First-principles data

| Crystal | Case | Functional | Remark | log10 per-bond rate (s⁻¹, equilibrated with 1 bar of gas, 25 °C) |
|---|---|---|---|---|
| amorphous Ta3N5 | reaction Ta-N + NH3 → Ta-NH2 + H-N of one molecule with one Ta-N bond, at one 2.06 Å bond picked as typical, with the attacked Ta bonded to 5 N, and the leaving N to 4 Ta at angles of 100°, 112° and 134° to the bond | transition-state theory on r2SCAN+rVV10 | not checked against measurements; a learned potential made the glass; other bonds change too; may be several orders of magnitude too high; the search is unsure in glasses with a metal; the attacked bond doesn't fully break; no tunnelling or back reaction | -32.8 |